Simulation summary

amorphous-phase InGaZnO$_{4}$, O atom (bonded to 1 In, 1 Ga and 2 Zn; 2.96 Å from the defect) at interstitial H (charge +1; as a hydroxyl; nearest metals Zn at 2.4 Å, Zn at 2.5 Å, Zn at 2.5 Å, In at 2.7 Å and Ga at 2.9 Å) | r2SCAN meta-GGA (remark: not checked against measurements; a learned potential made the glass; without the cell's charged background, about 0.2 eV higher per unit of positive charge; with the core hole its sign may differ) | initial-state O 1s binding-energy shift (relative to its element's mean in the defect-free film): -0.15 eV | initial-state O 1s binding-energy shift (relative to the same atom without the defect): 0.07 eV